hexagonal Sr2NiCuSb2 [P-6m2], +1.2% biaxial strain parallel to (0001); hybrid DFT (HSE06); theoretical energy gap 0.00 eV
tetragonal MgScAu2 [P4/mmm]; hybrid DFT (HSE06); theoretical energy gap 0.00 eV
rhombohedral InBiO3 [R-3]; rev-vdW-DF2; theoretical energy gap 1.63 eV
trigonal CaAg2Te2 [P-3m1], same cell size and shape as SrAg2Te2; r²SCANh; theoretical energy gap 1.85 eV
tetragonal TiAuAg2 [I4/mmm], same cell size and shape as ScAuAg2; optB88-vdW; theoretical energy gap 0.00 eV
orthorhombic HfW2N2 [Immm]; HISS+SOC; theoretical energy gap 0.00 eV
orthorhombic TaIr5 [Cmmm], (001)-plane biaxial strain: +1.5%, cell clamped out of plane; hybrid DFT (HSE06); theoretical energy gap 0.00 eV
tetragonal NbNi2Si2 [I4/mmm]; HSEsol; theoretical energy gap 0.00 eV
orthorhombic Zn3S2Te [Imm2]; HISS; theoretical energy gap 2.59 eV
orthorhombic Mg2Pd2Ga [Immm]; hybrid DFT (HSE06); theoretical energy gap 0.00 eV
orthorhombic ScAlSn [Cmcm]; hybrid DFT (HSE06); theoretical energy gap 0.00 eV
orthorhombic ZrPd3Au2 [Cmmm]; OFR2; theoretical energy gap 0.00 eV
rhombohedral CaZrN2 [R-3m], P = 4.5 GPa; DFT (LDA); theoretical energy gap 0.37 eV
ScV3O4Br4 [Fmm2]; rVV10; theoretical energy gap 0.00 eV
alpha-Sn [Fd-3m], +2.4% biaxial strain in the (001) plane; TM; theoretical energy gap 0.00 eV [measured: unstrained Sn (α, Fd-3m): band gap = 0.0 eV (300 K)]
hexagonal ReTe2 [P63/mmc]; HSE03; theoretical energy gap 0.00 eV
rhombohedral CaYIr3Rh [R3m]; DFT (r2SCAN); theoretical energy gap 0.00 eV
tetragonal MnZnS2 [P-4m2]; DFT (LDA); theoretical energy gap 1.05 eV
hexagonal LaZrB4 [P6/mmm]; DFT (LDA); theoretical energy gap 0.00 eV
monoclinic PbTiO3 [P21/m]; DFT-PBEsol; theoretical energy gap 2.97 eV
orthorhombic BaTa2O6 [Pbam]; HISS; theoretical energy gap 5.22 eV [measured: BaTa2O6 (orthorhombic): band gap = 4.1 eV]
trigonal RbLaSe2 [P-3m1]; GW (G0W0 from HSE06); theoretical energy gap 3.74 eV
tetragonal Cs2SrCaI2Br4 [I4/mmm], same cell size and shape as Cs2SrMnI2Br4; hybrid DFT (HSE06); theoretical energy gap 5.32 eV
orthorhombic SnGeO4 [Cmmm], -1.5% biaxial strain parallel to (001); GW (G0W0 from HSE06); theoretical energy gap 3.89 eV